Calculated properties

r²SCAN predicts that Mg2PbSeTe2 (Cm) has a CBM effective mass of 0.63 mₑ. PET-OMat-S (machine-learned potential) predicts that TiPt2 (I4/mmm) (remark: doubtful: the cell is unstable against strain in DFT) has a shear modulus (VRH average) of 34.06 GPa, a Young's modulus (Voigt–Reuss–Hill average) of 96.76 GPa, a C11 of 218.1 GPa, a C12 of 216.6 GPa, a C13 of 168.1 GPa and a C33 of 279.1 GPa.